With DFT-PBEsol, we obtain for the band of the O-H stretch of OH bonded to Hf (the higher in wavenumber of 2 such; one mode per cell) at the reacting site after the step Hf-O-H* + SiMe3(NMe2) → Hf-O-SiMe3* + HNMe2 (earlier: HfCl4 binds at O-H and loses Cl as HCl, then H2O replaces the grafted group's Cl with OH, releasing HCl (three times)) on (101) surface of α-cristobalite SiO2 with 4.9 Q³ silanols/nm² (cell area 1.6 nm²) (remark: not checked against measurements; another conformer than in r2SCAN+rVV10; a dipole slope is far from the other methods'; the product may have lower forms) an infrared intensity (per cell, field normal to the surface) of 0.1 km/mol.

Calculations on the band of the scissor of GeH2 bonded to Ge and Si (one mode per cell) at the reacting site after the step Ge2H6(g) → Ge2H5* + H* (at two bonded surface atoms (bare Si and bare Si)) on Si(110) with adsorbed H covering the rest of the surface (cell area 1.3 nm²) with DFT-PBEsol (remark: not checked against measurements; the product may have lower forms; rough, from few k-points) yield an infrared intensity (per cell, summed over both in-plane directions) of 110 km/mol.